Task: estimate the vdW-DF2 result for NbCl₅ adsorbed at the bare (110) facet of NiAl (not dissociated, surface concentration 1.08E14 cm-2).
Answer: length of the shortest adsorbate-to-surface Nb-Ni bond 2.56 Å